{"formula": "Sn2Ge5Si", "sg": "P3m1", "case": "+2.4% shear strain between [0001] and [11-20]", "xc": "r2SCAN meta-GGA", "mean nearest-neighbor separation [Å]": 2.504, "shortest Si nearest-neighbour distance [Å]": 2.491, "d_max from Si to its first coordination shell [Å]": 2.612}
{"formula": "Fe7W", "sg": "Im-3m", "case": "+0.75% shear strain between [110] and [001]", "xc": "GGA-PBEsol", "mean nearest-neighbor separation [Å]": 2.461, "shortest W nearest-neighbour distance [Å]": 2.461, "d_max from W to its first coordination shell [Å]": 2.479}
{"formula": "monoclinic PdPt2CoSi4", "sg": "Pm", "case": "+2% biaxial strain parallel to (100), zero out-of-plane strain", "xc": "GGA-PBE", "mean nearest-neighbor separation [Å]": 2.397, "shortest Pt nearest-neighbour distance [Å]": 2.427, "d_max from Pt to its first coordination shell [Å]": 3.019}
{"formula": "trigonal Ge3Si", "sg": "P3m1", "case": "+1.5% biaxial strain parallel to (0001), zero out-of-plane strain", "xc": "r2SCAN meta-GGA", "mean nearest-neighbor separation [Å]": 2.433, "shortest Si nearest-neighbour distance [Å]": 2.400, "d_max from Si to its first coordination shell [Å]": 2.444}
{"formula": "delta′-Ti2N", "case": "-2.4% biaxial strain parallel to (001), zero out-of-plane strain", "xc": "GGA-PBEsol", "mean nearest-neighbor separation [Å]": 2.010, "shortest N nearest-neighbour distance [Å]": 2.010, "d_max from N to its first coordination shell [Å]": 2.033}
{"formula": "trigonal Zn3CdTe4", "sg": "P3m1", "case": "+1.5% strain along [0001], no Poisson relaxation", "xc": "GGA-PBE", "mean nearest-neighbor separation [Å]": 2.714, "shortest Cd nearest-neighbour distance [Å]": 2.809, "d_max from Cd to its first coordination shell [Å]": 2.866}
{"formula": "CdCoO2", "sg": "R-3m", "case": "+3.6% biaxial strain in the (0001) plane, other dimensions held", "xc": "GGA-PBEsol", "mean nearest-neighbor separation [Å]": 2.226, "shortest O nearest-neighbour distance [Å]": 2.174, "d_max from O to its first coordination shell [Å]": 2.380}
{"formula": "monoclinic Ag3Ni3Mo2", "sg": "Pm", "case": "under +3% shear between [010] and [100]", "xc": "GGA-PBEsol", "mean nearest-neighbor separation [Å]": 2.518, "shortest Ag nearest-neighbour distance [Å]": 2.588, "d_max from Ag to its first coordination shell [Å]": 2.931}
{"formula": "In2Ga2P3As", "sg": "R3m", "case": "+3% uniaxial strain along [0001], other dimensions held", "xc": "r2SCAN meta-GGA", "mean nearest-neighbor separation [Å]": 2.485, "shortest Ga nearest-neighbour distance [Å]": 2.411, "d_max from Ga to its first coordination shell [Å]": 2.489}
{"formula": "Ba2AsSbS6", "sg": "Fm-3m", "case": "on the lattice of Ba2ScSbS6", "xc": "DFT-LDA", "mean nearest-neighbor separation [Å]": 2.625, "avg. NN distance at the As site (6 neighbors) [Å]": 2.403}
{"formula": "orthorhombic Al5GaP6", "sg": "Pmm2", "case": "keeping the GaAl5As6 lattice", "xc": "GGA-PBEsol", "mean nearest-neighbor separation [Å]": 2.458, "avg. NN distance at the P site (4 neighbors) [Å]": 2.459}
{"formula": "spinel Ga2MnO4", "case": "+3% strain along [110], no Poisson relaxation", "xc": "GGA-PBEsol", "mean nearest-neighbor separation [Å]": 2.015, "shortest Mn nearest-neighbour distance [Å]": 2.035, "d_max from Mn to its first coordination shell [Å]": 2.046}
{"formula": "rhombohedral InSc3O6", "sg": "R3", "case": "-3.6% strain along [0001], no Poisson relaxation", "xc": "GGA-PBE", "mean nearest-neighbor separation [Å]": 2.068, "shortest O nearest-neighbour distance [Å]": 2.060, "d_max from O to its first coordination shell [Å]": 2.281}
{"formula": "Rb3NbO8", "sg": "I-42m", "case": "on the lattice of K3NbO8", "xc": "GGA-PBE", "mean nearest-neighbor separation [Å]": 1.858, "mean distance between the Rb site and its first-shell neighbors [Å]": 2.789}
{"formula": "trigonal HfSe2", "sg": "P-3m1", "case": "keeping the HfS2 lattice", "xc": "PBE+D3(BJ)", "mean nearest-neighbor separation [Å]": 2.628, "avg. NN distance at the Se site (3 neighbors) [Å]": 2.628}
{"formula": "orthorhombic NbVO4", "sg": "Cmmm", "case": "+3.6% biaxial strain parallel to (001), zero out-of-plane strain", "xc": "GGA-PBEsol", "mean nearest-neighbor separation [Å]": 2.005, "shortest Nb nearest-neighbour distance [Å]": 2.016, "d_max from Nb to its first coordination shell [Å]": 2.062}
{"formula": "orthorhombic GeZr2O6", "sg": "Immm", "case": "keeping the HfZr2O6 lattice", "xc": "DFT-LDA", "mean nearest-neighbor separation [Å]": 2.131, "avg. NN distance at the Ge site (8 neighbors) [Å]": 2.121}
{"formula": "MoRe6Co", "sg": "P-6m2", "case": "+3% biaxial strain in the (11-20) plane, other dimensions held", "xc": "GGA-PBEsol", "mean nearest-neighbor separation [Å]": 2.694, "shortest Mo nearest-neighbour distance [Å]": 2.724, "d_max from Mo to its first coordination shell [Å]": 2.797}
{"formula": "orthorhombic Ni2PAs", "sg": "Amm2", "case": "-1.5% biaxial strain parallel to (001), zero out-of-plane strain", "xc": "GGA-PBEsol", "mean nearest-neighbor separation [Å]": 2.302, "shortest P nearest-neighbour distance [Å]": 2.251, "d_max from P to its first coordination shell [Å]": 2.347}
{"formula": "orthorhombic NiPtSi2", "sg": "Pmc21", "case": "+2% biaxial strain parallel to (010), zero out-of-plane strain", "xc": "DFT-LDA", "mean nearest-neighbor separation [Å]": 2.326, "shortest Si nearest-neighbour distance [Å]": 2.306, "d_max from Si to its first coordination shell [Å]": 2.805}
{"formula": "rutile GeO2", "case": "+1% biaxial strain parallel to (001), zero out-of-plane strain", "xc": "GGA-PBEsol", "mean nearest-neighbor separation [Å]": 1.890, "shortest Ge nearest-neighbour distance [Å]": 1.890, "d_max from Ge to its first coordination shell [Å]": 1.941}
{"formula": "tetragonal TiHfO4", "sg": "P-4m2", "case": "keeping the HfSnO4 lattice", "xc": "GGA-PBE", "mean nearest-neighbor separation [Å]": 2.003, "avg. NN distance at the Ti site (4 neighbors) [Å]": 1.982}
{"formula": "GaInS2", "case": "2D form, -2% equibiaxial in-plane strain", "xc": "GGA-PBE", "mean nearest-neighbor separation [Å]": 2.443, "vertical distance between the top and bottom atoms [Å]": 5.022, "shortest S nearest-neighbour distance [Å]": 2.389, "d_max from S to its first coordination shell [Å]": 2.498}
{"formula": "monoclinic Zr2HfCo6Si6", "sg": "C2/m", "case": "+1.6% biaxial strain parallel to (001), zero out-of-plane strain", "xc": "r2SCAN meta-GGA", "mean nearest-neighbor separation [Å]": 2.365, "shortest Zr nearest-neighbour distance [Å]": 2.878, "d_max from Zr to its first coordination shell [Å]": 3.084}